According to r²SCAN+rVV10, PtCs4H6 (Im-3m) has a states at the Fermi level per eV per atom of its element (Pt 5d) of 0.16 and a states at the Fermi level per eV per atom of its element (H 1s) of 0.088.
According to r²SCAN, AlNi6Ta (P63/mmc) has a states at the Fermi level per eV per atom of its element (Ta 5d) of 0.056, a states at the Fermi level per eV per atom of its element (Ni 3d) of 0.15 and a states at the Fermi level per eV per atom of its element (Al 3p) of 0.12.
At the r²SCAN level, Fr4RbHg3F12 (Im-3m) shows a states at the Fermi level per eV per atom of its element (Hg 5d) of 0.58 and a states at the Fermi level per eV per atom of its element (F 2p) of 0.28.
At the r²SCAN level, Al5Fe (Pmma) shows a states at the Fermi level per eV per atom of its element (Fe 3d) of 0.63 and a states at the Fermi level per eV per atom of its element (Al 3p) of 0.17.
According to r²SCAN+rVV10, Mo4TaSe10 (P1) has a states at the Fermi level per eV per atom of its element (Ta 5d) of 0.65, a states at the Fermi level per eV per atom of its element (Mo 4d) of 0.67 and a states at the Fermi level per eV per atom of its element (Se 4p) of 0.12.
At the r²SCAN level, Ni4Zr3Sc2 (P21/c) shows a states at the Fermi level per eV per atom of its element (Sc 3d) of 0.76, a states at the Fermi level per eV per atom of its element (Zr 4d) of 0.94 and a states at the Fermi level per eV per atom of its element (Ni 3d) of 0.37.
At the r²SCAN level, Sr2PdAg3Zn4 (P-4m2) shows a states at the Fermi level per eV per atom of its element (Sr 4d) of 0.63, a states at the Fermi level per eV per atom of its element (Pd 4d) of 0.19, a states at the Fermi level per eV per atom of its element (Ag 4d) of 0.039 and a states at the Fermi level per eV per atom of its element (Zn 3d) of 0.005.
At the r²SCAN level, Pd2RhSrB (P4/mmm) shows a states at the Fermi level per eV per atom of its element (Sr 4d) of 0.065, a states at the Fermi level per eV per atom of its element (Rh 4d) of 0.14, a states at the Fermi level per eV per atom of its element (Pd 4d) of 0.15 and a states at the Fermi level per eV per atom of its element (B 2p) of 0.26.
At the r²SCAN level, Sn2Hf2Sc2N (I4/mmm) shows a states at the Fermi level per eV per atom of its element (Sc 3d) of 1.17, a states at the Fermi level per eV per atom of its element (Hf 5d) of 0.79, a states at the Fermi level per eV per atom of its element (Sn 5s) of 0.003, a states at the Fermi level per eV per atom of its element (Sn 5p) of 0.18 and a states at the Fermi level per eV per atom of its element (N 2p) of 0.069.
According to r²SCAN, Bi2Pt3Se2 (I213) has a states at the Fermi level per eV per atom of its element (Pt 5d) of 0.14, a states at the Fermi level per eV per atom of its element (Bi 6s) of 0.024, a states at the Fermi level per eV per atom of its element (Bi 6p) of 0.37 and a states at the Fermi level per eV per atom of its element (Se 4p) of 0.094.
At the r²SCAN level, Ba3Pt8Cu (R3m) shows a states at the Fermi level per eV per atom of its element (Ba 5d) of 0.32, a states at the Fermi level per eV per atom of its element (Pt 5d) of 0.58 and a states at the Fermi level per eV per atom of its element (Cu 3d) of 0.11.
At the r²SCAN+rVV10 level, Bi3Pd4CaSr2 (P-4m2) shows a states at the Fermi level per eV per atom of its element (Sr 4d) of 0.38, a states at the Fermi level per eV per atom of its element (Ca 3d) of 0.22, a states at the Fermi level per eV per atom of its element (Pd 4d) of 0.29, a states at the Fermi level per eV per atom of its element (Bi 6s) of 0.044 and a states at the Fermi level per eV per atom of its element (Bi 6p) of 0.54.
At the r²SCAN+rVV10 level, tin arsenide (I4mm) shows a states at the Fermi level per eV per atom of its element (Sn 5s) of 0.11, a states at the Fermi level per eV per atom of its element (Sn 5p) of 0.18, a states at the Fermi level per eV per atom of its element (As 4s) of 0.028 and a states at the Fermi level per eV per atom of its element (As 4p) of 0.18.
According to r²SCAN+rVV10, Ta4Co2Se13 (C2/m) has a states at the Fermi level per eV per atom of its element (Co 3d) of 0.038, a states at the Fermi level per eV per atom of its element (Ta 5d) of 0.16 and a states at the Fermi level per eV per atom of its element (Se 4p) of 0.063.
At the r²SCAN level, Zn3Ir2La3 (Cmcm) shows a states at the Fermi level per eV per atom of its element (La 5d) of 0.98, a states at the Fermi level per eV per atom of its element (La 4f) of 0.11, a states at the Fermi level per eV per atom of its element (Ir 5d) of 0.35 and a states at the Fermi level per eV per atom of its element (Zn 3d) of 0.012.
At the r²SCAN level, Ni3RhSe6 (R3) shows a states at the Fermi level per eV per atom of its element (Ni 3d) of 0.38, a states at the Fermi level per eV per atom of its element (Rh 4d) of 0.28 and a states at the Fermi level per eV per atom of its element (Se 4p) of 0.28.
At the r²SCAN level, CaSrBa2 (Cmmm) shows a states at the Fermi level per eV per atom of its element (Ba 5d) of 0.86, a states at the Fermi level per eV per atom of its element (Sr 4d) of 0.50 and a states at the Fermi level per eV per atom of its element (Ca 3d) of 0.54.
According to r²SCAN, In4Zn (I4/m) has a states at the Fermi level per eV per atom of its element (Zn 3d) of 0.006, a states at the Fermi level per eV per atom of its element (In 5s) of 0.13 and a states at the Fermi level per eV per atom of its element (In 5p) of 0.30.
According to r²SCAN, La3Cu2Ge3 (Cmcm) has a states at the Fermi level per eV per atom of its element (La 5d) of 1.42, a states at the Fermi level per eV per atom of its element (La 4f) of 0.089, a states at the Fermi level per eV per atom of its element (Cu 3d) of 0.11, a states at the Fermi level per eV per atom of its element (Ge 4s) of 0.019 and a states at the Fermi level per eV per atom of its element (Ge 4p) of 0.24.
At the r²SCAN level, Zn6CuCa (P4/mmm) shows a states at the Fermi level per eV per atom of its element (Ca 3d) of 0.57, a states at the Fermi level per eV per atom of its element (Cu 3d) of 0.065 and a states at the Fermi level per eV per atom of its element (Zn 3d) of 0.007.
At the r²SCAN level, ScAsTe (P4/nmm) shows a states at the Fermi level per eV per atom of its element (Sc 3d) of 0.19, a states at the Fermi level per eV per atom of its element (As 4s) of 0.035, a states at the Fermi level per eV per atom of its element (As 4p) of 0.26, a states at the Fermi level per eV per atom of its element (Te 5s) of 0.018 and a states at the Fermi level per eV per atom of its element (Te 5p) of 0.40.
At the r²SCAN level, YAuAl4 (Cmcm) shows a states at the Fermi level per eV per atom of its element (Y 4d) of 0.45, a states at the Fermi level per eV per atom of its element (Au 5d) of 0.063 and a states at the Fermi level per eV per atom of its element (Al 3p) of 0.19.
According to r²SCAN, GaInAg2Sc4 (R-3m) has a states at the Fermi level per eV per atom of its element (Sc 3d) of 0.96, a states at the Fermi level per eV per atom of its element (Ag 4d) of 0.067, a states at the Fermi level per eV per atom of its element (In 5s) of 0.007, a states at the Fermi level per eV per atom of its element (In 5p) of 0.10, a states at the Fermi level per eV per atom of its element (Ga 4s) of 0.006 and a states at the Fermi level per eV per atom of its element (Ga 4p) of 0.10.
According to r²SCAN, InMg3Sr4 (P4/mmm) has a states at the Fermi level per eV per atom of its element (Sr 4d) of 0.89, a states at the Fermi level per eV per atom of its element (In 5s) of 0.041 and a states at the Fermi level per eV per atom of its element (In 5p) of 0.73.